DFT results

crystal  space group  case  functional  theoretical band gap [eV]
In4GaP4Bi  No. 160  -1% biaxial strain in the (0001) plane  r2SCAN  0.0